Calculated properties

* Sn2Nb2O7 (C2/m), holes: HSE06 + spin-orbit coupling maximum PF/τ at 300 K 6.3 ×10¹⁰ W/(m K² s), maximum PF/τ at 600 K 17 ×10¹⁰ W/(m K² s), maximum PF/τ at 900 K 29 ×10¹⁰ W/(m K² s)
* CuInTeS (R3m), electrons: HSE06 + spin-orbit coupling thermoelectric power (TEP) at 300 K with doping of 1e+18 per cubic centimetre -23 μV K⁻¹, thermoelectric power (TEP) at 300 K with doping of 1e+19 per cubic centimetre -23 μV K⁻¹, thermoelectric power (TEP) at 300 K with doping of 1e+20 per cubic centimetre -21 μV K⁻¹, thermoelectric power (TEP) at 300 K with doping of 1e+21 per cubic centimetre -18 μV K⁻¹